DFT results

formula, case, method, nearest surface Si distance from adsorbate Co [Å], nearest-neighbor distance from adsorbate Co to surface Co [Å], nearest surface Co distance from adsorbate N [Å], nearest surface Si distance from adsorbate N [Å], nearest surface Si distance from adsorbate C [Å], largest C-C bond length inside the adsorbate [Å]
Co(CH3CH(CH3)NCHCNCH(CH3)CH3)(iPr-dad) adsorbed on Co/Si-terminated CoSi2(110), "iPr-dad: 1,4-diisopropyl-1,4-diazabutadiene", rev-vdW-DF2, 2.16, 2.51, 2.02, 1.86, 1.89, 1.53